DFT results

Formula  Symmetry  lab value  Functional  Work function [eV]
(110) orthorhombic OsB2 surface  -  -  r2SCAN+rVV10  5.61
(110) Heusler LiRhGa2 surface  -  -  r2SCAN+rVV10  3.85
(11-22) AlB2-type HfB2 surface  -  HfB2 (P6/mmm): work function 3.6 eV (298 K)  r2SCAN+rVV10  4.01
(110) Au2HfAl surface  Fm-3m, cubic  -  r2SCAN+rVV10  4.71
(221) ZrCu2Zn surface  Fm-3m, cubic  -  r2SCAN+rVV10  3.60
(221) HfCu2Zn surface  Fm-3m, cubic  -  r2SCAN+rVV10  3.78
(110) LiRhIn2 surface  Fm-3m, cubic  -  DFT-r2SCAN  4.16
(100) LaOs4B4 surface  P42/n, tetragonal  -  r2SCAN+rVV10  5.09